DFT results

When oxygen interstitial in a-Ga₂O₃ (where at net charge 0 the defect is a peroxide dumbbell, its two O ends bound to Ga at 1.95/2.01 Å and 2.02/2.13 Å respectively) is calculated with HSE06 (relaxed in HSE06) (remark: a learned potential made the glass; not checked against measurements, and a related check on crystals missed; one site in one model), the effective correlation energy U is -1.05 eV.
When the O-site N dopant in a-InGaZnO₄ (3 K/ps quench) (O site, original bond lengths Ga–O 1.88 Å, Zn–O 2.02 and 2.10 Å, In–O 2.29 Å) is calculated with HSE06 (relaxed in HSE06) (remark: a learned potential made the glass; not checked against measurements, and a related check on crystals missed; one site in one model; includes a lasting rearrangement of the glass), the effective correlation energy U is -0.62 eV.
We ran DD-PBE0 on N on O's site in amorphous In-Zn oxide (In:Zn = 1:1) (at an O site originally bonded to Zn at 1.96 Å, In at 2.09 Å, In at 2.14 Å, Zn at 2.22 Å) (remark: a learned potential made the glass; not checked against measurements, and a related check on crystals missed; a single hole may be bound too weakly; one site in one model; includes a lasting rearrangement of the glass) and found that its effective correlation energy U is 0.09 eV.
We ran HSE06 (relaxed in HSE06) on self-trapped holes (peroxide, charge state +2) in amorphous In-Zn-O (In:Zn = 2:1) (on atoms no more than a few Å from an O site at the VB top that originally had Zn–O bonds of 1.88 and 1.90 Å and one In–O bond of 2.05 Å) (remark: a learned potential made the glass; not checked against measurements, and a related check on crystals missed; one site in one model; includes a lasting rearrangement of the glass; a lower form of another sort isn't counted) and found that its effective correlation energy U is -0.96 eV.
When interstitial O near the interface of amorphous HfO2 on amorphous In3GaZn2O8 (5.9 Å into the amorphous HfO2 from interface 1, bonded to 2 Hf + 1 O at charge +2, bonded to 3 Hf at charge -2) is calculated with TASK (remark: one site in one model; the same calculation in HSE06 missed its lab check), the effective correlation energy U (charge 0) is 3.27 eV.
When an interstitial O₂ molecule in a-InGaZnO of composition In:Ga:Zn = 1:1:4 (mean across sites adjacent to voids) is calculated with r2SCAN (remark: a learned potential made the glass; not checked against measurements, and a related check on crystals missed), the effective correlation energy U is 0.44 eV.
When H_i near the SiO₂/4H-SiC interface on the polar c-plane faces (0.6 Å into the amorphous SiO2 from interface 1, the Si face, (0001), of 4H-SiC against SiO2, bonded to 1 Si at charge +1, bonded to 1 Si at charge -1) is calculated with HISS (remark: one site in one model; the same calculation in HSE06 missed its lab check), the effective correlation energy U (charge 0) is 1.13 eV.
When the N_O defect in a-In-Zn-O (In/Zn = 1/2) (avg. over sites) is calculated with HISS (remark: a learned potential made the glass; not checked against measurements, and a related check on crystals missed; a single hole may be bound too weakly), the effective correlation energy U is -0.04 eV.